Computed values

At the r²SCAN level, YAs3O9 (Cc) shows a band gap pressure coefficient of 5.5 meV/GPa, a calculated volume deformation potential of the band gap a_V of -0.16 eV, a calculated V(∂E_g^dir/∂V) of -0.26 eV and a bulk modulus of 28.5 GPa.
At the r²SCAN level, La8RuRh3 (C222) shows a DOS at E_F of 0.82 per eV per atom.
At the r2SCAN+U shifted to the HSE06 gap level, K2MnCl2F4 (I4/mmm) shows a static refractive index n(0) of 1.64, an electronic part of the relative permittivity (ε_el) of 2.69, a n(589 nm) of 1.70, a Δn (long-wavelength limit) of 0.272, a birefringence at a wavelength of 589 nm of 0.381 and a V-number of 12.
At the r2SCAN+rVV10 level, I1 Na1 Pb1 S1 (R3m) shows an E(VB) − E(VB−1) of 0.57 eV.
At the r²SCAN level, the silver chromium zirconium sulfide AgCrZrS₄ (Imma) shows a shear modulus μ of 26.3 GPa, a Young modulus of 71.1 GPa, a Poisson ratio (ν) of 0.35, a density ρ of 4.38 g/cm3, a bulk modulus of 78.8 GPa and a universal anisotropy index A^U of 0.61.
According to r2SCAN+rVV10, PdSn4As2 (C2/m) has a bulk resistivity times mean free path along the axis where the product is largest of 138 ×10⁻¹⁶ Ω m².
At the r2SCAN+rVV10 level, Br3 Sb1 Sr1 Yb2 (P4/mmm) shows an energy above the convex hull of 81 meV per atom, a cohesive energy E_c of 3.82 eV atom⁻¹, a density ρ of 5.71 g/cm3 and a formation energy per atom including spin-orbit coupling of -1.831 eV atom⁻¹.
According to HSE06, Aurivillius-phase SrBi₄Ti₄O₁₅ (Cmc2₁) has a calculated smallest direct band-gap energy E_g,dir of 4.16 eV, a calculated fundamental gap including spin–orbit effects of 3.69 eV and a calculated lowest direct energy gap with spin–orbit effects of 3.76 eV.
At the r2SCAN+rVV10 level, C₁₀H₁₃NO₄ (P-1) shows an E(VB) − E(VB−1) of 0.07 eV.
At the r2SCAN+rVV10 level, C₁₃H₁₅ClN₂O (P2₁) shows a V/N of 8.9 Å³ per atom.
At the r2SCAN+rVV10 level, Fe4 Se3 Te1 (Amm2) shows an absolute local spin moment on Fe including SOC of 3.03 Bohr magnetons.
According to r2SCAN+rVV10, the indium rhodium bromide InRhBr₆ (C2) has an occupied Br 4p band center relative to the valence band maximum of -2.29 eV.